DFT results

Task: estimate the r²SCAN+rVV10 result for trigonal As2 Na2 S6 Sn1 (space group P-3, No. 147).
Answer: net magnetic moment μ 0.00 Bohr magnetons per atom

Q: What does HSE06 hybrid DFT give for orthorhombic Ba4 Fe1 Nb1 O8 (space group Cmmm, No. 65)?
A: The net magnetic moment μ is 0.00 Bohr magnetons per atom.